* Sn2PtS5Se, neutral Sn vacancy (next to 5 S and 1 Se) in a sheet, 27-atom cell: PBEsol (remark: doubtful) IP 6.1 eV